DFT results

Ga vacancy near the SiO2/Al0.25Ga0.75N interface, polar faces, 5.8 Å into the Al0.25Ga0.75N from interface 1, the metal face, (0001), of Al0.25Ga0.75N against SiO2, site bonded to 4 N; TASK (remark: one site in one model; one charge is only metastable; the defect moves or rebonds away from this site; not converged with the cell's size; an unsure charge correction; the same calculation in HSE06 missed its lab check); transition level above valence band of Al0.25Ga0.75N (+4/+3): -0.24 eV
N vacancy close to the Al0.25Ga0.75N(0001)/Al2O3 interface, depth 1.5 Å in the Al0.25Ga0.75N, Ga-polar (0001) face against Al2O3, interface 1; TASK (remark: one site in one model; a metastable level in HSE06; the defect moves or rebonds away from this site; includes a wider rearrangement of the stack; an unsure charge correction; the same calculation in HSE06 missed its lab check); transition level above valence band of Al0.25Ga0.75N (+3/+2): 2.81 eV; transition level above valence band of Al0.25Ga0.75N (+2/+1): 1.06 eV
a Ga vacancy near the interface of Si3N4 on the polar faces of Al0.25Ga0.75N, 3.9 Å into the Al0.25Ga0.75N from interface 2, the N face, (000-1), of Al0.25Ga0.75N against Si3N4, at a site bonded to 4 N; TASK (remark: one site in one model; the same calculation in HSE06 missed its lab check); transition level above valence band of Al0.25Ga0.75N (+1/0): 0.56 eV